Calculated properties

Compound, Space group, Case, Theory, Remark, Result
amorphous InGaZnO4 with 6.9 OH per nm², -, "reaction O-H* + Ru(tmm)(CO)3 → O-Ru(CO)3(tmm·H)* (Ru(tmm)(CO)3 = tricarbonyl(trimethylenemethane)ruthenium) at a full inhibitor layer of butanethiol (bound by BuSH + OH* → C4H9S* + H2O; 5.2 per nm²), 1.16 nm² cell, gas at 10 Pa", transition-state theory on optB88-vdW//r²SCAN+rVV10, "not checked against measurements; from a constrained structure, not a true saddle; one patch of a glass that a learned potential made; the final products' energy is unknown; the slab has a lower form; with estimated vibrations", "log10 of the net turnover frequency in s⁻¹ at 150 °C, neglecting competing reactions -52.6; log10 of the net turnover frequency in s⁻¹ at 250 °C, neglecting competing reactions -42.7; log10 of the net turnover frequency in s⁻¹ at 350 °C, neglecting competing reactions -36.0"
m-HfO2, -, "point defect Ta_i, total magnetization (μB): 1 for q = 0, 0 for q = -1", DD-r²SCAN, such values missed their lab check, vertical emission energy for radiative capture of an electron by the defect in charge state 0 0.35 eV; vertical photoionisation energy for electron release from charge state -1 1.62 eV
bare copper(111), -, "reaction [C5HF6O2]* + Ru(EtCp)2 → EtCp* + [C5HF6O2]Ru(EtCp)* (Ru(EtCp)2 = bis(ethylcyclopentadienyl)ruthenium) at a full inhibitor layer of hexafluoroacetylacetone (enol) (bound by Hhfac → C5HO2F6* + ½ H2; 2.7 per nm²), 1.48 nm² supercell, gas pressure 10 Pa", transition-state theory on rev-vdW-DF2//r²SCAN+rVV10, "not checked against measurements; from a constrained structure, not a true saddle; with estimated vibrations", "log10 of the surface reaction rate constant relative to the adsorbed state, k in s⁻¹, T = 250 °C -22.3"
monoclinic Ga2O3, -, "N_O–N_O pair, charge +1, spin 1/2, on the O site with 3 Ga at a mean 1.87 Å and the O site with 3 Ga at a mean 1.87 Å, about C2h symmetry, nucleus: N with 1 N at 1.37 Å and 3 Ga at 1.97 to 2.30 Å, part of the defect and with the most spin, mean of 2 alike", PBEsol on HSE06 geometries, this charge is never the stable one, isotropic ¹⁴N hfcc 11.6 MHz; dipolar hyperfine coupling T of ¹⁴N (A∥ = A_iso + 2T) 17.6 MHz; e²Qq/h (¹⁴N) -3.41 MHz; atomic spin population (Voronoi partitioning) 0.344 electrons
gas-phase reaction [Sn(OtBu)2]2 → 2 Sn(OtBu)2, -, -, PBE0-D3(BJ), not checked against measurements, 298 K dissociation enthalpy 159.2 kJ mol⁻¹; entropy of reaction at 298 K and 1 bar 220 J/(mol K)
near-interface N dangling bond back-bonded to two Si for Si3N4 on polar GaN faces, -, "Si3N4/GaN interface #2 (N-polar, (000-1)), 3.4 Å on the amorphous Si3N4 side", HISS, one site in one model; the defect moves or rebonds away from this site; the same calculation in HSE06 missed its lab check, "trap energy E_T − E_V for the +1/0 transition, with respect to the GaN valence band 1.54 eV"
clean (0001) surface of ruthenium, -, "O atom (bonded to C, and to 2 Ru of the surface) of intact adsorbed benzaldehyde, coverage = 0.99/nm2", PBEsol ΔSCF on r²SCAN+rVV10 geometries, "its lab check passed, but had no case like this", O 1s XPS peak position on a Fermi-referenced binding-energy scale calibrated with one measured line 530.74 eV
amorphous SiO2 with 4.1 OH per nm², -, "reaction Mo(CO)6 → Mo(CO)5* + CO at a full inhibitor layer of 2,2,6,6-tetramethyl-3,5-heptanedione (enol) (bound by Hthd + OH* → C11H19O2* + H2O; 1.4 per nm²), less one molecule per cell,, 1.45 nm² cell, gas at 10 Pa", transition-state theory on ωB97M-V//r²SCAN+rVV10, "not checked against measurements; from a constrained structure, not a true saddle; one patch of a glass that a learned potential made; the slab has a lower form; with estimated vibrations", "log10 of the net turnover frequency in s⁻¹ at 150 °C, neglecting competing reactions -8.6; log10 of the net turnover frequency in s⁻¹ at 250 °C, neglecting competing reactions -7.1; log10 of the net turnover frequency in s⁻¹ at 350 °C, neglecting competing reactions -6.0"
the gas-phase dissociative electron attachment e⁻ + AlCl2(NHMe) → AlCl2 + NHMe⁻, -, -, B2GP-PLYP-D3(BJ)//ωB97X-D3(BJ), not checked against measurements, reaction threshold energy from thermochemistry at 0 K 3.89 eV
Si dangling bond back-bonded to two N and one O near the Si4O5N2/Si(001) interface, -, "depth in a-Si4O5N2 = 1.9 Å, relative to interface 1", HSE06, one site in one model; one charge is only metastable; this method missed its lab check, "charge transition level above the Si VBM for -1 → 0, at the fixed geometry of the initial charge state 0.36 eV; E(q = 0, geometry of q = -1) − E(q = 0, relaxed geometry) 1.24 eV; mass-weighted distortion ΔQ (0/-1) 2.1 amu^½ Å"
gas-phase reaction MoCl5 + Si(CH3)(OSiH3)3 → Mo(CH3)Cl4 + SiCl(OSiH3)3, -, second reactant: a molecular model of a methyl; surface modeled: a low-k organosilicate, CCSD(T)//ωB97X-D3(BJ), not checked against measurements, heat of reaction ΔH at 298 K -14.9 kJ mol⁻¹
a-InGaZnO (In:Ga:Zn = 2:3:1) with one O atom replaced by F, -, "former O site (originally 2 × Ga at 1.88/2.02 Å, 1 × Zn at 2.12 Å, 1 × In at 2.22 Å)", HISS, a learned potential made the glass; not checked against measurements; one site in one model, "V_O filling energy per ½F2 (charge 0 vacant, +1 occupied, ε_F at the CBM, negative if energy is released) -4.68 eV; V_O filling energy per ½F2 (charge +2 vacant, +1 occupied, ε_F at the CBM, negative if energy is released) -4.70 eV"
amorphous Ta2O5 with 4.7 OH per nm², -, surface O atom (bonded to 3 Ta; 2.8 Å below the surface's top heavy atom), r²SCAN on r²SCAN+rVV10 geometries, "one small patch, and a learned potential made the glass; the surface is metastable, as it has a lower form", "O Bader charge (ground state) -1.27 e; O Bader charge (core-hole state, incl. hole charge) -0.78 e"
the reaction CH3C(O)CC(CH)O* + O* → CH2C(O)CC(CH)O* + OH* on Mo(110), -, -, r²SCAN+rVV10//rev-vdW-DF2, the same calculation in rev-vdW-DF2 missed its lab check, reaction barrier referenced to the separately adsorbed reactants 1.66 eV
"threefold-coordinated Ge with two Si and one Ge neighbours and an unpaired dangling bond, near SiO2 on relaxed Si0.5Ge0.5(001)", -, "1.4 Å into the Si0.5Ge0.5 from interface 1, total charge 0, reaction: Ge-H → bare Ge + H in a nearby bond", HISS, one path at one site in one model; the same calculation in HSE06 missed its lab check, forward energy barrier 2.49 eV; energy of the transition state relative to the final state 0.68 eV; reaction energy (negative = exothermic) 1.80 eV
HfZrO4, Pc, "Ga on Hf's site next to a vacancy of O, an ordered alloy, in its lowest form at each charge", HSE06, not checked against measurements, "relaxation volume in charge state +2 with the Fermi level at the valence band maximum -2.4 Å^3; relaxation volume (charge state +2, electron reservoir at the CBM) 1.0 Å^3"